Computed values

[HSE06] Ti in R-3m, (11-20) surface, 7.2 Å film: calculated energy band gap = 0.00 eV; vs measured: bulk Ti (hexagonal): band gap = 0 eV (a metal, no gap)